First-principles data

Task: estimate the B3LYP-D4/C-PCM result for the second intermediate in the aqueous cleavage of the Si-H bond of SiH(GeH3)2-H (a cluster model of SiGe) by OH⁻ with N(CH3)4⁺ (3 further explicit waters, etchant at 1 mol/L, its parts already together, associative path; at this point: with the bond broken and a new group on the center).
Answer: Si–H distance to the leaving group 3.504 Å, length of the new Si-O bond 1.649 Å and bond angle between the newly attached and departing groups 34 °

Task: estimate the B3LYP-D4/C-PCM result for the second transition state in the aqueous oxidation of the Si-H bond of Si(OH)3-H by peracetic acid with HF (3 further explicit waters, etchant at 1 mol/L, its parts already together, multistep oxidation; at this point: H-O forms, Si-H breaks and O-O breaks).
Answer: Si–H distance to the leaving group 1.578 Å and imaginary-mode frequency ν_i (magnitude) 585 cm-1